Task: estimate the PBEsol result for the band of the scissor of SiH2 bonded to Cl and Si (one mode per cell) at the reacting site before the step SiH2Cl* → SiH* + HCl(g) (at two bonded surface atoms (Si-SiH2Cl and Si-H)) on Si(110) surface with all other sites capped by H (A$_{cell}$ = 1.3 nm²).
Answer: ν̃_harm 866 1/cm